At the DFT-r2SCAN level, BaGe3Mg5 (Pnma) shows a formation energy of -0.45 eV/atom.
At the DFT-r2SCAN level, Nb3O20Ru7 (Pmmn) shows a bulk modulus of 239 GPa.
According to DFT-r2SCAN, the (111) surface of CoCu2Ga7 (P4/mnc) (no spin) has a surface energy of 0.89 J/m2.
At the DFT-r2SCAN level, the AsCu5Pt6 (123) surface (Immm) shows a work function of 5.22 eV.
According to DFT-r2SCAN, Ba39O40Ru (P4/m) has a magnetic moment of 0.00 μB/atom.
According to band alignment in G0W0 (on r2SCAN's bands), the CsRbTe (111) surface (F-43m) (remark: from the mean of two faces 0.5 eV apart) has an ionisation energy by G0W0 of 4.55 eV and an electron affinity by G0W0 at the most stable face of 1.01 eV.
According to DFT-r2SCAN, GaIn2N4Sc (Pmn2_1) has a density of 5.88 g/cm³, an energy above competing phases of 100 meV/atom and a cohesive energy of 4.51 eV/atom.
At the DFT-r2SCAN level, O16TcTi7 (C2/c) shows a magnetic moment of 0.00 μB/atom.
At the DFT-r2SCAN level, the tetragonal BCr (114) surface shows a surface energy of 3.05 J/m2.
According to r2SCAN with independent particles and HSE06's gap, at 589 nm, BMgO3Rb (P2_13) (gap: HSE06, wavelength: 589, thickness: 500) has a refractive index at 589 nm, if that lies below the direct gap of 1.58 and a birefringence at 589 nm, if that lies below the direct gap of 0.000.
According to RPBE, B2Ta2W (Pmmn) (remark: −1.70 eV and −1.72 eV on other faces) has an adsorption energy of N by RPBE of -2.53 eV.
According to r2SCAN+rVV10, K2O3Sn2 (R32) has a magnetic moment of 0.00 μB/atom.
According to r2SCANh, NbO36Ta12Y3 (P1) has a volume of 12.3 Å³/atom.
At the DFT-r2SCAN level, OTi3Zn2 (P4_132) shows a volume of 13.2 Å³/atom.
At the r2SCAN+rVV10, against HSE06's band edges level, N_O in O7Sn2Ta2 (C2/c) shows a defect's acceptor level, above the valence-band top of 0.74 eV and a defect's deepest level, from the nearer band edge of 0.74 eV.
According to RPBE, the MgPtZn (101) surface (Imma) (slab: large) has an adsorption energy of C by RPBE of 3.67 eV.
At the DFT-r2SCAN level, BGe3Hf5 (P6_3/mcm) shows a shear modulus of 102 GPa and a Young's modulus of 249 GPa.
At the a fit to the RPA's screening (on r2SCAN's bands) level, Ca2F7Rb3 (I4/mmm) shows an inverse range of the screening of 1.41 Å⁻¹.
According to DFT-r2SCAN, neutral V_N in Be13C5N2 (P4/mmm) (N-rich growth conditions) has a formation energy of 5.37 eV.
According to DFT-HSE06, CdAl2O4 (R-3m) has a least vertical distance from the electrons' band to the next, near its edge, in HSE06, up to 5 eV of 2.78 eV.
At the r2SCAN+rVV10 level, Cs2HgSnS4 (P21/c) shows a magnetic moment of 0.00 μB/atom.
According to r2SCAN+rVV10, SnGeO2F4 (C2/m) has a volume of 11.6 Å³/atom.
At the DD-r2SCANH with spin-orbit coupling level, AlGe3O9Sc (P-1) shows an excess of the least direct gap over the band gap by DD-r2SCANH of 0.00 eV.
According to r2SCAN+rVV10, neutral V_Te in As2Ba3GaNaTe2 (P2_1/c) (Te-rich growth conditions) has a formation energy of 4.15 eV.